Calculated properties

Crystal; Case; Functional; Remark; Result
hydroxylated α-cristobalite SiO2(101) with 4.9 single silanols per nm²; "reaction O-Sb(OEt)2* + Sb(SiMe3)3 → O-Sb(OEt)(Sb(SiMe3)2)* + SiMe3(OEt) (ligand swap with a co-reactant; following O-H* + Sb(OEt)3 → O-Sb(OEt)2* + EtOH; the grafted Sb is bonded to one O of the surface), 1.63 nm² simulation cell"; r²SCAN+rVV10; not checked against measurements; "ΔE_ads before reaction (negative if bound) -0.89 eV; ΔE_rxn from the separated reactants to the separated products -0.74 eV; energy change from the separated reactants to the separated products, at the energetically preferred site found -1.07 eV; E(adsorbed products) − E(separated reactants), before desorption -0.59 eV"
clean Si(001)-(2×1) surface with rebonded SB step edges; reaction NH3(g) → NH2* + H* (dissociative adsorption) at the two atoms of the upper terrace's last dimer (bare Si and bare Si), 4.73 nm² simulation cell; RPBE//r²SCAN+rVV10; "not checked against measurements; the steps were kept buckled, though a level form with spins is lower in some methods"; "ΔE_ads before reaction (negative if bound) -1.08 eV; ΔE_rxn from the separated reactants to the product -1.66 eV"